formula & symmetry & case & method & remark & calculated bandgap energy [eV] \\
\hline
SnGeSe2S2 & P2/m & - & DFT (LDA) & doubtful: the gap is so narrow that the bands may be crossed or inverted & 0.1 \\
Sc2F3Br3 & R3 & free-standing 2D crystal, 1 layer & PBE+D3(BJ) & - & 3.0 \\